Compound & Space group & Theory & Mean atomic volume [A^3/atom] \\
\hline
In3AlSb3As & Pmm2 & HSE06 & 32 \\